Q: What does EAM (force field) give for the Ti-Pt compound Ti3Pt in Pm-3n ([001]–[110] shear strain: +3%)?
A: The lowest optical phonon at the zone centre (negative if imaginary) is 66.06 cm⁻¹.

Q: What does HSE06 give for MgNi2Ga in P4/mmm (on the lattice of MgPd2Ga)?
A: The lowest optical phonon at the zone centre (negative if imaginary) is 88.97 cm⁻¹.

Q: What does rVV10 give for SnGeTe3 in R-3?
A: The lowest optical phonon at the zone centre (negative if imaginary) is 31.50 cm⁻¹.

Task: estimate the HSE06 result for Mo2Ru4AgAl in R-3m.
Answer: lowest optical phonon at the zone centre (negative if imaginary) 132.9 cm⁻¹

Q: What does PBEsol give for the Ba-Ca-Al-Au compound BaCaAlAu2 in I-4m2?
A: The lowest optical phonon at the zone centre (negative if imaginary) is 32.13 cm⁻¹.

Q: What does PBEsol give for HfSeH2 in Pmn2_1 (+1% [100] uniaxial strain)?
A: The lowest optical phonon at the zone centre (negative if imaginary) is 95.99 cm⁻¹.

Task: estimate the rVV10 result for MoTiSe2Te2 in P2/m (constrained to the HfTiSe2Te2 lattice).
Answer: lowest optical phonon at the zone centre (negative if imaginary) 61.78 cm⁻¹

Q: What does r²SCAN+rVV10 give for the cadmium tin sulfide CdSnS2 in P6_3mc?
A: The lowest optical phonon at the zone centre (negative if imaginary) is 22.18 cm⁻¹.